formula & space group & system & method & heat of mixing [meV/atom] & regular solution parameter Ω [eV per shared site] & density ρ [g/cm^3] & volume expansion relative to Vegard's rule [%] \\
\hline
CuBSSe & I-42d & random alloy & r²SCAN & 13.4 & 0.107 & 4.99 & 0.0 \\